HSE run on InSbSe (P-3m1) finished: computed E_gap = 0.43 eV
HSE run on Ag2BeGeSe4 (I-4) finished: computed E_gap = 1.69 eV